Crystal  Space group  System  Functional  Remark  Result
one Y atom on free-standing monolayer 1H-WS2 with two neighbouring empty S columns  -  -  RPBE on r2SCAN+rVV10 geometries  not checked against measurements; a trap on the path costs more to leave  penetration barrier through the sheet from the landing site 4.02 eV
wurtzite ZnO  P63mc  vacancy of O, charge +1, spin 1/2, about C3v symmetry, nucleus: O with 4 Zn at 1.92 to 2.01 Å, 3.25 Å from the atom with the most spin, mean of 9 alike  DD-PBE0 on HSE06 geometries  this charge is never the stable one  ¹⁷O Fermi contact term -14.4 MHz; ¹⁷O anisotropic hfi parameter (A∥ − a)/2 -3.71 MHz; ¹⁷O quadrupolar coupling constant CQ -0.86 MHz; spin-up minus spin-down electron count in the atom's Voronoi cell 0.024 electrons
clean Co(0001) surface  -  surface Co atom (bonded to 9 Co, and to Cl of the adsorbate; 0.1 Å above the adsorbate-free surface's top heavy atom; one of 3 alike) beside reacted SiHCl3 (split into Cl2Si (on Co), H (on Co) and Cl (on Co)), adsorption density 1.19 nm⁻²  r2SCAN on r2SCAN+rVV10 geometries  other products may be lower  ground-state QTAIM charge of Co 0.15 e; atoms-in-molecules (AIM) charge on Co with the core vacancy present and its charge counted 0.02 e; Co local magnetic moment (spin part, ground state) 1.89 μB; μ_spin(Co) with the core hole 0.53 μB
amorphous Ga-Zn-O with Ga:Zn = 2:1  -  O atom (bonded to 3 Ga; 2.80 Å from the defect) at interstitial H (charge -1; as H on metal; nearest metals Ga at 1.6 Å, Ga at 2.1 Å, Ga at 2.9 Å, Zn at 3.1 Å and Zn at 3.2 Å)  LAK on r2SCAN geometries  such values missed their lab check; a learned potential made the glass; usually not the lowest form at this charge; includes a lasting rearrangement of the glass  oxygen-17 quadrupolar coupling C_Q 4.80 MHz
gas-phase dissociation Rh(EtCp)(C2H4) → Rh(EtCp) + C2H4  -  -  r2SCAN-D4//ωB97X-D3(BJ)  not checked against measurements  bond dissociation energy (BDE) at 0 K 2.16 eV
germanium replacing one silicon atom 0.5 Å beneath the C54-phase TiSi₂(131) surface terminated by silicon and titanium  -  lattice constants ordered a < b < c  BEEF-vdW on rescaled rev-vdW-DF2 geometries  the same calculation in rev-vdW-DF2 missed its lab check on pure metals; run without spin, though it may be magnetic  substitution energy E_sub (Ge on the Si site, elemental solid reference states) 0.08 eV; segregation energy ΔE_seg referenced to a like site 4.6 Å beneath the surface (negative values favour this site) -0.30 eV
the aqueous equilibrium [AsCl(OH)2] ⇌ [AsOCl(OH)]⁻ + H⁺  -  -  r2SCAN-D4/SMD//B3LYP-D4 with no outer waters and a literature proton hydration energy  the same calculation in ωB97M-V/SMD missed its lab check; the method's mean absolute error on like measurements is 4.0 log units  −log Ka at 25 °C 7.9
amorphous In-Zn-O with In:Zn = 1:3  -  O atom (bonded to 3 Zn at 1.89 to 1.92 Å), defect-free, melt-quenched sample 1  HSE06 on r2SCAN geometries  such values missed their lab check; a learned potential made the glass  oxygen-17 quadrupolar coupling C_Q 4.04 MHz